Simulation summary

aluminum- and gadolinium-doped Pca2_1 Hf₀.₅Zr₀.₅O₂ with the two dopants on 6.25% and 6.25% of the cation sites respectively and 3.12% of the O sites vacant for charge compensation, 0 GPa, Hf₁₄Zr₁₄Al₂Gd₂O₆₂ quasirandom supercell, single configuration | r2SCAN+rVV10 (remark: not checked against measurements) | a-axis lattice constant 5.235 Å | b-axis length 5.056 Å | c lattice parameter 5.069 Å